With r²SCAN+D3(BJ), we obtain for tetragonal Ti2GeAsTe2 (P-4m2) (remark: without LO-TO splitting) a highest Γ-point phonon frequency of 305 cm⁻¹.
When BaSnO3 (Pm-3m) is measured, the band gap is 3.1 eV (perovskite). Calculations on cubic BaSnO3 with MS-PBEl yield a computed band-gap energy of 0.9 eV.
With PET-OMAD-S+D3(BJ) (machine-learned potential), we obtain for In2GaP2As (C2) a volume per atom of 24 Å3/atom.
With LAK, we obtain for tetragonal Ti5TaIr2 (P-4m2) (remark: doubtful: it includes the strain energy of another functional's geometry) a formation enthalpy of -0.6 eV atom⁻¹.
Calculations on 15R-SiC (+1.6% biaxial strain in the (11-20) plane, other dimensions held) with non-SCC DFTB (tight binding) yield an energy difference ΔE with respect to the unstrained lattice of 7.891 meV atom⁻¹ and an average in-plane stress (tensile positive) of 6.897 GPa.
Calculations on tetragonal Zr2RhAu (P4/mmm) with r2SCAN yield a N(E) within ~0.2 eV of EF of 1.016 states/eV per atom, a ⟨vF⟩ of 4.825 10⁵ m/s, an elastic stiffness c11 of 175.2 GPa, an elastic stiffness c12 of 98.66 GPa, an elastic stiffness c13 of 167.0 GPa and an elastic stiffness c33 of 199.9 GPa.
With r2SCAN, we obtain for tetragonal MgScZr (P4/nmm) a bulk resistivity at room temperature of 43 μΩ cm.
With BEEF-vdW, we obtain for monoclinic InGaBi2S2 (Cm) (+2.25% shear strain between [001] and [010]) a computed band-gap energy of 0.5 eV.
Experiment gives HfO2 (phase not stated) an electronic permittivity of 4 (from refractive index squared) and a refractive index of 1.95 (infrared). Calculations on cotunnite HfO2 (Pnma) with r²SCAN+D3(BJ) yield an ε∞ (isotropic average) of 5.317 and a long-wavelength refractive index n∞ averaged over polarisation directions of 2.306.
Calculations on LuSc3O6 (R-3) with WC (remark: doubtful: it includes the strain energy of another functional's geometry) yield a formation enthalpy of -3.7 eV atom⁻¹.
With r2SCAN, we obtain for monoclinic LaCuSnS3 (P21/m) (on the lattice of YCuSnS3) a computed lowest direct bandgap of 1.878 eV.
Calculations on trigonal Zr3NbGa2N2 (P3m1) (on the lattice of Ti3NbGa2N2) with HISS yield a N(E) within ~0.2 eV of EF of 0.308 states/eV per atom.
Calculations on tetragonal VAl2F4 (I4/mmm) with MACE-MPA-0 (machine-learned potential) yield a volume per atom of 18 Å3/atom.
Calculations on monoclinic Sc3BiSe4Te2 (Cm) with optB88-vdW yield a computed lowest direct bandgap of 0.891 eV.
With rVV10, we obtain for trigonal TaMoSe2Te2 (P3m1) (+1.6% biaxial strain in the (0001) plane) a volume per atom of 25 Å3/atom.
With PBEsol, we obtain for orthorhombic W5Ag (Cmmm) (+1% biaxial strain in the (001) plane) (remark: without LO-TO splitting) a highest Γ-point phonon frequency of 203 cm⁻¹.